Crystal; Symmetry; System; Method; Remark; Result
tetragonal Cu4 Si1 (121) surface; I4/m, No. 87; outermost layer Cu4 Si1, subsurface Cu4 Si1; DFT-r2SCAN; -; electron work function 4.9 eV
monoclinic Fe3 Ge4 (010) surface; C2/m, No. 12; outermost layer Fe3 Ge4, subsurface Fe3 Ge4; DFT-r2SCAN; -; surface energy σ 1.4 J m⁻²
tetragonal Ag2 Se4 Si1 Zn1; I-4, No. 82; Zn-on-Ag antisite (ZnAg), Wyckoff 2a (0, 0, 0), at the chemical potential limit that most favors the defect; r2SCAN with HSE06 band edges; -; midgap formation energy 0.49 eV
RhSiTe; P21/c; (001) surface, ending in Te over Si; DFT-r2SCAN; -; Te surface-atom displacement along the outward normal, referenced to the slab center 0.08 Å
PrErH2Cl4; P-6m2; Cl vacancy, site 2h at 1/3 2/3 0.37; r2SCAN+rVV10 with HSE06 band edges; further charges may be stable; emission FWHM at 300 K for hole capture in charge state 0 0.55 eV
tetragonal Be1 Cu2 Se4 Sn1 (103) surface; I-4, No. 82; outermost layer a half-occupied layer of Sn, subsurface Se; DFT-r2SCAN; -; "average surface energy 0.54 J m⁻²; average isotropic surface stress (positive = tensile) 0.8 N/m"
monoclinic Al1 Gd2 Ge2 (100) surface; C2/c, No. 15; outermost layer Gd, subsurface Ge; DFT-r2SCAN; -; electron work function 3.4 eV
In1.8Sc0.2Si2O7; C2/m, No. 12; random alloy; DFT-r2SCAN; -; "energy of mixing 0.8 meV per atom; regular-solution coefficient of the mixing energy 0.051 eV per shared site; crystal density 4.85 g/cm3; relative volume of mixing ΔV_mix/V_Vegard 0.0 %"